First-principles data

BEEF-vdW, on RPBE's structures predicts that the (10-14) surface plane of TaScN2 (space group R-3m) (slab: large) has a BEEF-vdW oxygen adsorption energy E_ads of -1.50 eV.

BEEF-vdW, on RPBE's structures predicts that the (100) surface plane of AlMn6Si (space group P4/mmm) has a BEEF-vdW oxygen adsorption energy E_ads of -1.91 eV.

BEEF-vdW, on RPBE's structures gives the (111) surface plane of Ag a BEEF-vdW oxygen adsorption energy E_ads of 1.94 eV, a ΔE_OOH* (BEEF-vdW) of 3.75 eV and a ΔE_O* − ΔE_OOH* (BEEF-vdW) of -1.81 eV.

BEEF-vdW, on RPBE's structures gives the (10-1) surface of Fe3Al8 (space group C2/c) a BEEF-vdW oxygen adsorption energy E_ads of -1.48 eV, a BEEF-vdW nitrogen adsorption energy E_ads of -0.59 eV and an E_ads(N) − E_ads(O) (BEEF-vdW) of 0.89 eV.